{"formula": "La2Si3O9", "sg": "P63/m", "xc": "HSE", "magnetic moment [μB/atom]": 0.00}
{"formula": "ScAsO3", "sg": "R3c, rhombohedral", "xc": "r²SCAN", "magnetic moment [μB/atom]": 0.00}
{"formula": "AcNiSn", "sg": "P21/c", "xc": "r²SCAN", "magnetic moment [μB/atom]": 0.00}
{"formula": "GaO(CH4N2)(CH4PO3N2)(CH5PO3N2)2(OH)2", "sg": "P1", "xc": "r²SCAN+rVV10", "remark": "the magnetic order is undecided", "magnetic moment [μB/atom]": 0.04}
{"formula": "Ga8As7P", "sg": "F-43m", "xc": "HSE", "magnetic moment [μB/atom]": 0.00}
{"formula": "AuIn3P2Te2", "sg": "P-4m2, tetragonal", "xc": "r²SCAN+rVV10", "magnetic moment [μB/atom]": 0.00}
{"formula": "InGa2Te3", "sg": "C2/m, monoclinic", "xc": "r²SCAN+rVV10", "magnetic moment [μB/atom]": 0.00}
{"formula": "tetragonal Cd3P2", "xc": "r²SCAN", "magnetic moment [μB/atom]": 0.00}
{"formula": "Zn5TeS4", "sg": "R3m", "xc": "r²SCAN+rVV10", "magnetic moment [μB/atom]": 0.00}
{"formula": "YNiGe2", "sg": "Cmcm, orthorhombic", "xc": "GGA-PBEsol", "magnetic moment [μB/atom]": 0.00}
{"formula": "ZrCu", "sg": "Cm, monoclinic", "xc": "r²SCAN+rVV10", "remark": "the magnetic order is undecided", "magnetic moment [μB/atom]": 0.04}
{"formula": "Rb3Se5", "sg": "P1, triclinic", "xc": "r²SCAN+rVV10", "magnetic moment [μB/atom]": 0.00}
{"formula": "Zr3TiO", "sg": "Pm-3m", "xc": "r²SCAN+rVV10", "magnetic moment [μB/atom]": 0.00}
{"formula": "ordered Mg1.5Hg0.5Rh", "sg": "P4/mmm, tetragonal", "xc": "r²SCAN", "magnetic moment [μB/atom]": 0.00}
{"formula": "Lu2PtSi2", "sg": "C2/m", "xc": "r²SCAN", "magnetic moment [μB/atom]": 0.09}
{"formula": "Sc11Ge10", "sg": "I4/mmm, tetragonal", "xc": "GGA-PBEsol", "magnetic moment [μB/atom]": 0.00}